| Compound | Symmetry | System | Theory | Calculated band gap [eV] |
|---|---|---|---|---|
| MoMgN2 | P63/mmc, hexagonal | - | hybrid DFT (HSE06) | 1.24 |
| SnTa | - | film, in (001) orientation,, about 11 Å thick, with Ge for the outermost Sn | hybrid DFT (HSE06) | 0.00 |
| WTa2C3 | I4/mmm, tetragonal | (001) surface plane, 13.2 Å film | hybrid DFT (HSE06) | 0.00 |
| Cs2SnBrI3 | Immm | (100) surface, 5.8 Å film | DFT (PBEsol) | 1.71 |